First-principles data

Formula  Space group  Case  Theory  Remark  Result  expt.
Cd₃Ag  P6̄m2  -  DFT (r2SCAN)  -  atomic volume 20.1 Å^3/atom  -
BeMgSi₂P₄  I4̄  C replacing P (C_P)  r2SCAN, against HSE06's band edges  -  donor ionization energy ΔE_D from the conduction band edge 1.81 eV; acceptor level above the VBM 0.34 eV; depth of the deepest CTL from the closest band edge 0.34 eV  -
Mg₂TeO₅  C2/c  -  DFT (r2SCAN)  -  theoretical density 4.83 g/cm³; E_compound − E_competing phases 11 meV per atom; atomisation energy per atom 4.61 eV/atom  -
InAuBa₃  Pnma  -  DFT (r2SCAN)  -  net spin moment 0.00 μB/atom  -
TlSc₂P  R3̄m  -  hybrid DFT (HSE06)  -  calculated band gap 0.00 eV  -
VRbO₃ (101) surface  Pbcm  -  r2SCAN+rVV10  perhaps lowered by a distortion  E_surf 0.51 J m-2  -
TiSrTeO₆  P3̄1c  -  DFT (r2SCAN)  -  ε_∞ (r2SCAN) 3.74  -
AlCu₈Si₂ (110) surface  Immm  -  DFT (r2SCAN)  -  vacuum work function 4.48 eV  -
ZrNa₂O₃ (101̄) surface  C2/m  -  DFT (r2SCAN)  -  ionisation energy 5.16 eV  -
antiperovskite ZnMn₃N (100) surface  Pm3̄m  -  r2SCAN+rVV10  -  E_surf 1.58 J m-2  -
GaAsTe₂  R3̄m  -  r2SCAN+rVV10  -  G-modulus 36 GPa; tensile modulus 87 GPa  -
CuNb₂Si₂ (110) surface  Immm  -  DFT (r2SCAN)  -  E_surf 1.86 J m-2  -
monoclinic Li2SnO3  C2/c  -  hybrid DFT (HSE06)  -  calculated minimum direct band gap 5.32 eV; calculated E_g (with SOC) 5.19 eV; theoretical density 5.04 g/cm³; E_compound − E_competing phases -39 meV per atom  density 4.98 g/cm³ (β, single crystal, X-ray density, X-ray diffraction)
Ir₃₁Ge  Pm3̄m  spin polarisation off  DFT (r2SCAN)  -  theoretical density 22.02 g/cm³; atomisation energy per atom 7.01 eV/atom; density of states at the Fermi level 0.87 per eV per atom  -
ZnPt₅Fe₄ (001) surface  P4/mmm  -  DFT (r2SCAN)  -  meta-GGA (r2SCAN) adsorption energy for *O 0.57 eV; meta-GGA (r2SCAN) adsorption energy for *N 1.59 eV; r2SCAN-calculated ΔΔE_ads(N − O) 1.025 eV  -
TaZr₄N₄  I4/m  -  DFT (r2SCAN)  -  G-modulus 143 GPa; tensile modulus 359 GPa  -
scheelite-type MoBaO₄  -  Br in an interstitial position (Brᵢ)  r2SCAN, against HSE06's band edges  -  acceptor level above the VBM 2.37 eV; depth of the deepest CTL from the closest band edge 2.37 eV  -
Mg₃CaO₄  Cmmm  -  DD-RSH-CAM  -  calculated DD-RSH-CAM minimum direct gap minus fundamental gap 0.00 eV  -
Cd2Sn2SbAs3  C2  Ag on Cd's site  a hydrogen-like model (on r2SCAN+rVV10's band mass)  a hydrogen-like estimate  depth of the deepest CTL from the closest band edge 0.09 eV; Ag acceptor binding energy measured from the VBM 0.10 eV  -
Zr₅Ge₄ (213̄2) surface  P6₃/mcm  -  DFT (r2SCAN)  -  vacuum work function 3.73 eV  -
GaCuTi₂ (111) surface  P4/mmm  -  DFT (PBEsol)  -  vacuum work function 4.38 eV  -
RbBiCl4  Cmc21  -  hybrid DFT (HSE06)  -  calculated band gap 2.73 eV  -
Rh₅LaSi₂ (103) surface  Immm  -  the study of adsorption in HSE06+D4 (starting from r2SCAN's structures)  -  adsorption energy of hydrogen from HSE06 with the D4 dispersion correction -0.97 eV; HSE06-D4 adsorption energy of CO -2.53 eV; hydrogen adsorption energy minus CO adsorption energy from HSE06 with the D4 dispersion correction 1.56 eV  -
L12 Ir₃Sc  Pm3̄m  -  r2SCAN+rVV10  -  incompressibility 274 GPa  -
GaTa₃C  Cmcm  -  r2SCAN, quasi-harmonic to first order  -  α_V/3 at room temperature (r2SCAN) 6.2 10⁻⁶/K; r²SCAN mean coefficient of linear thermal expansion (CLTE) between 300 and 1000 K 6.8 10⁻⁶/K; mode-averaged Grüneisen parameter at room temperature calculated with the r²SCAN functional 1.74; (∂P/∂T)_V at room temperature (r2SCAN) 4.27 MPa/K  -
MnAu₃I₆O₁₈  P1̄  -  DFT (r2SCAN)  -  E_form -0.30 eV/atom  -
Y3Zn8  Immm  -  DFT (r2SCAN)  -  atomic volume 18.9 Å^3/atom  -
SnHfO₄  Cmmm  -  r2SCAN+rVV10  -  degree of elongation of the equilibrium particle shape 1.16; Wulff shape flatness 1.1; largest {hkl} Wulff area fraction 36 %; surface energy weighted by Wulff facet area fractions 1.72 J m-2; formation energy at a particle size of 5 nm -2.707 eV/atom; Wulff crystal sphericity 0.94  -
In2AlN3  Cmc21  interstitial Na  DFT (r2SCAN)  may include the filling of a band  Na binding energy (one added atom) -2.70 eV; insertion voltage V_ins (one Na atom added) -2.70 V  -
Bi₂Sr₄O  I4mm  N in an interstitial position (Nᵢ)  the study of a defect (r2SCAN+rVV10, against HSE06's band edges)  -  ΔH_f of the defect at E_F = E_VBM + E_g/2 in its most favorable growth limit 2.10 eV; energy to form the interstitial from its elemental reservoir at a mid-gap Fermi level 1.07 eV  -
In₂MgS₄  Fd3̄m  -  r2SCAN+rVV10  -  calculated band gap 2.16 eV  -
stannite ZnCu₂GeTe₄  -  neutral Te vacancy defect (Vac_Te)  r2SCAN+rVV10  -  change in total supercell magnetisation on introducing a vacancy 0.00 μB  -